ordered Hf₀.₅Zr₀.₅TaSi₂ [Pmm2], (001) biaxial strain, ε = +1% by DFT-PBE → volume 17.2 Å^3/atom
CuY2SnS6 [P-6m2] by DFT-PBE → enthalpy of formation -1.05 eV per atom
wurtzite BSb by DFT-PBE → enthalpy of formation 0.38 eV per atom
GeSb₂Te₄ [I-4m2] by MACE-MPA-0 (machine-learned potential) → volume 32.1 Å^3/atom